DFT results

We ran r2SCAN on Ag<sub>i</sub> in beta-Si<sub>3</sub>N<sub>4</sub> and found that its shortest Ag–N separation, defect charge +1 is 2.39 Å, its shortest Ag–Si separation, defect charge -1 is 2.61 Å and its shortest Ag–N separation, defect charge -3 is 2.57 Å.